Calculations on InAlGaP₃ [Cc] with r2SCAN+D3(BJ)-ATM yield a ⟨ε∞⟩ of 8.733 and an isotropically averaged refractive index n(λ → ∞) of 2.955.
Calculations on In4TeSe2S [Pm] with EV93 (remark: doubtful) yield a ⟨ε∞⟩ of 6.955 and an isotropically averaged refractive index n(λ → ∞) of 2.637.
Calculations on ordered Ba₀.₅Sr₁.₅MgSb₂ [Cm] with DFT (PBEsol) (remark: doubtful) yield a ⟨ε∞⟩ of 10.11 and an isotropically averaged refractive index n(λ → ∞) of 3.180.
With r2SCAN+D3(BJ), we obtain for ZnSc₂SnN₄ [I4̄] (constrained to the ZnAl₂SnN₄ lattice) a ⟨ε∞⟩ of 6.122, an isotropically averaged refractive index n(λ → ∞) of 2.474 and a birefringence Δn (ne − no) of -0.014.
Calculations on Cs2AgAuTiS4 [C222] with DFT (PBEsol) yield a ⟨ε∞⟩ of 5.689 and an isotropically averaged refractive index n(λ → ∞) of 2.385.
Calculations on PbGeTeO₆ [P312] with DFT-LDA yield a ⟨ε∞⟩ of 4.421, an isotropically averaged refractive index n(λ → ∞) of 2.103 and a birefringence Δn (ne − no) of -0.003.
Calculations on SrScInO4 [Cmc21] with r2SCAN+D3(BJ)-ATM yield a ⟨ε∞⟩ of 4.181 and an isotropically averaged refractive index n(λ → ∞) of 2.045.
Calculations on InAl₅N₆ [P31m] with r2SCAN meta-GGA yield a ⟨ε∞⟩ of 4.617, an isotropically averaged refractive index n(λ → ∞) of 2.149 and a birefringence Δn (ne − no) of 0.046.